Calculated properties

formula & case & method & remark & result \\
\hline
fluorinated monoclinic HfO2(-111) with a surface F density of 18.3 × 10¹⁴ cm⁻² & N atom (bonded to 2 C and Sn, and to Hf of the surface; one of 2 alike) of intact adsorbed Sn(NMe2)4, surface coverage 0.76 nm⁻² & HSE06 ΔSCF on r²SCAN+rVV10 geometries & its lab check passed, but had no case like this; the surface is metastable, as it has a lower form; a bond of the surface opens & E_B(N 1s) (adsorbate-free surface E_vac = 0, calibrated to one experimental line) 406.23 eV \\
non-crystalline Si3N4 with 4.3 F and 4.3 NH terminations per nm² & surface N atom (bonded to H and 2 Si, and to B of the adsorbate; 0.8 Å below the adsorbate-free surface's top heavy atom) beside intact adsorbed BCl3, surface coverage 0.86 nm⁻² & PBEsol ΔSCF on r²SCAN+rVV10 geometries & its lab check passed, but had no case like this; one small patch, and a learned potential made the glass; the surface is metastable, as it has a lower form & E_B(N 1s) (adsorbate-free surface E_vac = 0, calibrated to one experimental line) 404.25 eV; N 1s relative binding energy (substrate line set to zero) 1.32 eV \\
bare Cu(111) & N atom (bonded to 2 H and C, and to Cu of the surface) of intact adsorbed tBuNH2, coverage 1.14 per nm² & PBEsol ΔSCF on r²SCAN+rVV10 geometries & its lab check passed, but had no case like this & E_B(N 1s) (E_F = 0, calibrated to one experimental line) 399.50 eV \\
clean, distorted cubic TaN(100) surface & N atom (bonded to 2 C and Hf, and to Ta of the surface; N-C 1.47 Å, N-Hf 2.29 Å, N-surface Ta 2.30 Å; one of 2 alike) of intact adsorbed Hf(NMe2)4, surface coverage 0.65 nm⁻² & PBEsol ΔSCF on r²SCAN+rVV10 geometries & its lab check passed, but had no case like this; the thin slab distorts; the surface is metastable, as it has a lower form; the slab is probably too thin, so it may be 0.4 eV off; the hole is probably overscreened in this small cell & E_B(N 1s) (E_F = 0, calibrated to one experimental line) 399.27 eV; N 1s relative binding energy (substrate line set to zero) 0.63 eV \\
amorphous Al2O3 bearing 7.2 OH groups per square nanometer & N atom (in NH; bonded to H, and to O of the surface; accepting an H bond from O) of reacted atomic N (turned into NH (with H from the slab, on O)), surface coverage 0.90 nm⁻² & HSE06 ΔSCF on r²SCAN+rVV10 geometries & its lab check passed, but had no case like this; one small patch, and a learned potential made the glass; the surface is metastable, as it has a lower form; other products may be lower; less sure, as electrons probably drifted into a level that the hole pulls down; about the mean of a spin-split line & E_B(N 1s) (adsorbate-free surface E_vac = 0, calibrated to one experimental line) 405.44 eV \\
AlN(10-10) with one NH2 on each surface Al atom and one H on each surface N atom & N atom (in CH6AlN2; bonded to H, N and Al; accepting 2 H bonds from N, donating an H bond to N) of the adsorbed product of the step N-AlMe2* + N2H4 → N-AlMe(NHNH2)* + CH4 (earlier: AlMe3 monomer binds at N-H and loses Me as CH4), surface coverage 1.08 nm⁻² & r²SCAN ΔSCF on r²SCAN+rVV10 geometries & its lab check passed, but had no case like this; the product may have lower forms & E_B(N 1s) (adsorbate-free surface E_vac = 0, calibrated to one experimental line) 402.32 eV; N 1s relative binding energy (substrate line set to zero) 1.45 eV; initial-state contribution to the N 1s core-level shift relative to the substrate peak 0.51 eV; final-state term of ΔE_B(N 1s) relative to the substrate peak 0.94 eV \\
clean TiN(100) slab & surface N atom (bonded to 5 Ti, and to C of the adsorbate; level with the adsorbate-free surface's top heavy atom) beside intact adsorbed COS, surface coverage 0.86 nm⁻² & r²SCAN ΔSCF on r²SCAN+rVV10 geometries & its lab check passed, but had no case like this & E_B(N 1s) (E_F = 0, calibrated to one experimental line) 397.95 eV; N 1s relative binding energy (substrate line set to zero) 0.73 eV; initial-state contribution to the N 1s core-level shift relative to the substrate peak 0.31 eV; final-state term of ΔE_B(N 1s) relative to the substrate peak 0.42 eV \\
pristine (-111) facet of m-ZrO2 & N atom (bonded to 2 C and Sn, and to Zr of the surface; one of 2 alike) of intact adsorbed Sn(NMe2)4, surface coverage 0.75 nm⁻² & HSE06 ΔSCF on r²SCAN+rVV10 geometries & its lab check passed, but had no case like this & E_B(N 1s) (adsorbate-free surface E_vac = 0, calibrated to one experimental line) 403.05 eV \\